diamond-cubic Ge [Fd-3m] / GGA-PBEsol / average nearest-neighbor distance: 2.462 Å / lattice constant a: 5.687 Å / Ge-site bond length averaged over the 4 nearest neighbours: 2.462 Å [lab value: a = 5.66 Å (298 K)]